DFT results

According to ωB97X-D3(BJ), gaseous Hf(CH3CH(CH3)O)4 has a magnitude of the dipole moment of 0.88 D.
According to ωB97X-D3(BJ), gaseous Pt((CH3)3CNH)Cl(CO)2 has a magnitude of the dipole moment of 3.52 D.